| formula | space group | method | remark | result |
|---|---|---|---|---|
| LiHo3Ge2O8F2 | C2/c | r2SCAN meta-GGA | - | V_zz(Li) 0.30 ×10²¹ V/m²; quadrupole asymmetry parameter for lithium 0.14; absolute value of the nuclear quadrupole coupling constant of lithium 0.292 MHz; highest nuclear quadrupole resonance frequency of lithium 0.146 MHz; V_zz(Ge) 7.22 ×10²¹ V/m²; quadrupole asymmetry parameter for germanium 0.45 |
| Zr6IrSn2 | P-62m | r2SCAN meta-GGA | metallic, and in good metals electrons carry most of the heat | bulk-to-shear modulus ratio 2.17; v_l 4.84 km s⁻¹; shear wave velocity 2.58 km s⁻¹; v_m 2.89 km s⁻¹; T_Debye 307 K; amorphous limit of the lattice thermal conductivity 0.71 W/mK |